Computed values

When CdSnGeAsP (P1) (at 600 K) is calculated with DFT-r2SCAN, the lattice thermal conductivity within one 100 nm grain (a) is 1.2 W/(m K), the lattice thermal conductivity within one 100 nm grain (b) is 1.1 W/(m K) and the lattice thermal conductivity within one 100 nm grain (c) is 0.82 W/(m K).

We ran DFT-r2SCAN on orthorhombic Al5 As2 P1 Se3 (Pmm2) and found that its isochoric specific heat at 298 K is 0.435 J/(g K).